Computed values

[PBE+D3(BJ)] CuAu-type BiNa, cadmium at the bismuth position, 1 out of 16 (remark: doubtful): energy of substitution = 0.48 eV
[PBEsol] scandium manganese nickel phosphide ScMnNi2P2 [Pmc21], (010) surface plane, 13.7 Å thick: average DOS within approximately ±0.2 eV of the Fermi level = 0.691 states/eV per atom, degree of spin polarisation around EF = -11.83 %, largest atomic spin magnetic moment = 2.880 μ_B
[PBEsol] RuVO4 [Cmmm], (100) surface, 6.5 Å film: work function = 5.20 eV
[HSE06@PBE] NaReO4 [I41/a], (001) surface, 11.5 Å film: E_vac − E_CBM = 4.05 eV
[PBEsol] yttrium scandium aluminum nitride Y2Sc2AlN5 [R3m]: E_form = -1.74 eV/atom
[PBE] Cd2SeTe [R3m], neutral tellurium vacancy, in-plane biaxial strain of -1.2%, (0001) orientation (pseudocubic {111}), 28-atom simulation cell, elemental phases as reference: E_f = 1.78 eV
[PBEsol] L12 NbZn3 [Pm-3m], neutral Zn vacancy, 32-atom cell: average outward breathing displacement of the defect's nearest neighbours = -0.025 angstrom, maximum change in position of a host atom = 0.043 angstrom
[PBEsol] TiNiGe2 [Pmn21], (100) surface, 9.7 Å film: nearest-neighbor distance averaged over all atoms = 2.455 angstrom, film thickness measured between the outermost atomic centers = 8.154 angstrom, shortest interatomic contact = 2.338 angstrom